At the r2SCAN level, MnPt3O8 (Pmc2_1) (remark: without scattering by spins) shows a lattice thermal conductivity along the a axis at 300 K from the Boltzmann transport equation with r2SCAN of 77.15 W/(m·K), a BTE-calculated b-direction phonon thermal conductivity κph at 300 K in r2SCAN of 26.95 W/(m·K), a c-axis lattice thermal conductivity at 300 K from the Boltzmann transport equation with r2SCAN of 35.72 W/(m·K), a r2SCAN-BTE orientationally averaged lattice thermal conductivity at 300 K in the isotopically pure limit of 47.49 W/(m·K) and a κL along the highest-κ direction at 300 K (r2SCAN, BTE) of 77.15 W/(m·K).
According to r2SCAN+rVV10, the (11-1) surface of LiBi3S5 (C2/m) has a surface energy γ of 0.50 J/m2.